{"compound": "RuCo2NiSi8", "space_group": "P4/mmm", "system": "(001)-plane biaxial strain: +3%", "method": "BLYP", "DOS near EF (about ±0.4 eV) [states/eV per atom]": 0.401}